Simulation summary

[r2SCAN] amorphous indium gallium zinc oxide with an atomic ratio of In:Ga:Zn = 2:1:1, O atom (bonded to 3 In and 1 Ga; 3.02 Å from the defect) at an O vacancy with one H 2.3 Å away (charge -1; as H on metal; the missing O was bonded to 1 In, 1 Ga and 1 Zn; the metals nearest to the vacant site are Ga at 1.6 Å, In at 1.8 Å, Zn at 2.6 Å, Zn at 2.9 Å and Ga at 3.4 Å) (remark: not checked against measurements; a learned potential made the glass; metals trap two of the electrons, and in HSE06 such forms are almost never as stable as charge +1; without the cell's charged background, about 0.2 eV higher per unit of positive charge; with the core hole its sign may differ): O 1s binding energy shift without final-state effects, relative to the O average in the defect-free film = 0.41 eV, O 1s BE shift (initial state only, same atom, defective minus pristine) = -0.07 eV
[LC-ωPBE + transition-state theory with a kT/h prefactor] Si DB backed by three O atoms near the Si0.75Ge0.25(001)/SiO2 interface, Si0.75Ge0.25 strained to Si, 3.6 Å into the amorphous SiO2 from interface 2, total charge 0, reaction: Si• + H2S → Si-SH + H (remark: one path at one site in one model; not checked against measurements): decadic logarithm of the ZPVE-corrected rate constant of the reverse reaction in s⁻¹ at 125 °C = 9.4, decadic logarithm of the ZPVE-corrected rate constant of the reverse reaction in s⁻¹ at 400 °C = 11.0
[r2SCAN+rVV10] (2×1)-reconstructed Si0.5Ge0.5(001) surface terminated with hydrogen except at the reaction site, band of the symmetric Ge-H stretch of GeH3 bonded to Si (2 modes per cell) at the reacting site after the step Ge2H6(g) → GeH3* + GeH3* (at the two atoms of one dimer (bare Si and bare Si)), cell area 2.5 nm² (remark: the product may have lower forms): intensity-weighted mean harmonic frequency = 2117 1/cm, Morse estimate of the anharmonic vibrational wave number = 2039 1/cm, harmonic frequency of the deuterated isotopologue (D replacing H) = 1501 1/cm
[r2SCAN+rVV10] Pca2₁ HfO2:N (3.12% anion-site substitution, 1.56% of O sites vacant for charge compensation), (001)-oriented film under -2% in-plane biaxial strain, Hf32O61N2 cell, homogeneous polarization reversal in which the polar layers become spacers and the spacers become polar (remark: this method missed its lab check; real films switch at far lower fields): homogeneous-switching coercive field from the path's steepest slope, forward = 16.9 MV/cm, intrinsic coercive field from max. dE/dP along the path, backward switching = 13.0 MV/cm
[r2SCAN+rVV10 on rev-vdW-DF2 geometries] bare (100)-oriented copper surface, ordered monolayer of the carboxylic acid C13H23F3O2 (R-COOH → RCOO* + ½ H2, R = 12,12,12-trifluorododecyl), 4.51 molecules per square nanometre, with 2 in the computational cell (remark: this kind of calculation missed its lab check; such changes were mostly too negative): change in work function after coating (Δφ) = 0.55 eV
[r2SCAN ΔSCF on r2SCAN+rVV10 geometries] a-HfO2 with F coverage of 6.7 nm⁻², surface Hf atom (bonded to 5 O and F, and to Cl of the adsorbate; 3.4 Å below the adsorbate-free surface's top heavy atom) beside reacted Si2Cl6 (split into Cl5FSi2 (with F from the slab, on Hf) and Cl (on Hf)), θ = 0.84 nm⁻² (remark: its lab check passed, but had no case like this; one small patch, and a learned potential made the glass; the surface is metastable, as it has a lower form; other products may be lower; less sure for a transition metal in a compound): Hf 4f7/2 chemical shift referenced to the substrate's own Hf 4f7/2 line = 0.69 eV, ΔBE_initial(Hf 4f7/2) vs. substrate peak = 0.64 eV, screening component of the substrate-referenced hafnium 4f7/2 binding-energy shift = 0.05 eV
[DLPNO-CCSD(T)/CBS//B3LYP-D4 plus ωB97M-V/SMD solvation] aqueous-phase reaction between H2O2 and Ti(OH)(OSiH3)3 forming Ti(OH)(OOH)(OSiH3)2 and SiH3(OH), 1 mol dm⁻³ in pure water, undissociated forms, no explicit solvent (remark: checked against only a few measurements): Gibbs free energy of reaction at 25 °C = 14.0 kJ mol⁻¹
[HSE06] MgO (space group No. 225), Ga incorporated on the Mg sublattice (Ga_Mg), charge 0, spin 1/2, about Oh symmetry, nucleus: Mg with 6 O at 2.10 to 2.11 Å, 5.16 Å from the atom with the most spin, mean of 24 alike (remark: this charge is never the stable one): ²⁵Mg quadrupolar coupling constant C_Q = 0.17 MHz, N↑ − N↓ in the atom's Voronoi cell = 0.001 electrons
[harmonic transition-state theory on optB88-vdW//rev-vdW-DF2] dissociation of adsorbed AlH(CH3)2 into adsorbed Al(CH3)2 and H on Al/Co-terminated CoAl(110) with 14.3 preadsorbed Al atoms per nm², surface cell area 0.91 nm² (remark: the same calculation in rev-vdW-DF2 missed its lab check on clean surfaces' barriers; it may split as it lands): log₁₀ of the forward rate constant k_f (s⁻¹) at 200 °C = 11.9, log₁₀ of the forward rate constant k_f (s⁻¹) at 300 °C = 12.2, log₁₀ of the forward rate constant k_f (s⁻¹) at 400 °C = 12.4
[RPBE ΔSCF on r2SCAN+rVV10 geometries] bare (111)-oriented iridium surface, Cl atom (bonded to Si, and to Ir of the surface) of intact adsorbed SiMe2Cl2, θ = 0.98 nm⁻² (remark: not checked against measurements; at best metastable, as a reacted form is lower): core-level Cl 2p3/2 binding-energy shift (relative to Cl bonded to Si in gaseous SiMe2Cl2, after adding the adsorbate-free surface's work function) = -1.06 eV
[HSE06+D3(BJ)] O vacancy near the interface between amorphous HfO2 and monolayer WSe2, HfO2 on top, 2.0 Å from interface 1 in a-HfO2, coordinated by 3 Hf (remark: one site in one model; one charge is only metastable; the defect moves or rebonds away from this site; includes a wider rearrangement of the stack; a lower structure may be missing; this method missed its lab check; includes rebonding): ε_vert(+1 → +2) − E_VBM(monolayer WSe2) = 0.17 eV, reorganisation energy released in charge state +2 after vertical charge transition from +1 = 1.91 eV, ΔQ (+2/+1) = 19.3 amu^½ Å
[DD-RSH-CAM + a hydrogenic model with r2SCAN's band mass] alpha-SnO (space group P4/nmm), K on Sn's site (remark: an unsure finite-size correction; the host's gap may be too wide; this method missed its lab check): (0/-1) acceptor level below the conduction band = 0.45 eV
[HISS] interstitially incorporated C close to where the SiO2 film meets the 4H-SiC(1-100) substrate, 1.0 Å into the amorphous SiO2 from interface 2, bonded to 1 C + 3 Si at charge +2, bonded to 1 C + 2 Si at charge -2, Fermi level at the VBM of 4H-SiC, against graphite (remark: one site in one model; includes a wider rearrangement of the stack; the defect moves or rebonds away from this site; not converged with the cell's size; not checked against measurements): ΔH_f (q = 0) = 1.24 eV
[r2SCAN+rVV10] Si40C44H60 model of a-SiC:H at 42 at% H, reaction Si-CH3 + CH3OH → Si-OCH3 + CH4 of one molecule with one Si-CH3 bond, a single representative Si–C bond, 1.86 Å, whose attacked Si has 4 C nearest neighbours and whose leaving C has 3 H and 1 Si at angles of 107°, 113° and 114° to it, after the reaction step (remark: the glass is a bond-switching model): attacked-Si Bader charge = 2.89 e, AIM charge on the oxygen atom from the reactant molecule = -1.41 e
[r2SCAN] WC (space group P-6m2), dissolved Ga, rich limits set by the pure elements or spontaneous vacancies, ignoring other compounds (remark: not checked against measurements): equilibrium interstitial diffusion activation energy Q in the W-rich limit, measured from its lowest-energy site = 5.50 eV, equilibrium interstitial diffusion activation energy Q in the C-rich limit, measured from its lowest-energy site = 5.96 eV
[HSE06] interstitial C near the interface of Al2O3 on 4H-SiC(0001), 0.5 Å into the amorphous Al2O3 from interface 2, the C face, (000-1), of 4H-SiC against Al2O3, bonded to 1 C + 3 Si at charge +2, bonded to 2 Al + 1 C + 1 Si at charge -4 (remark: one site in one model; shallow levels aren't counted; includes a wider rearrangement of the stack; involves a charge that breaks a bond of the interface's own; the defect moves or rebonds away from this site; its depth differs with its charge): stable charge state at the VBM of 4H-SiC = 2 e, equilibrium charge state at E_F = E_C in 4H-SiC = -4 e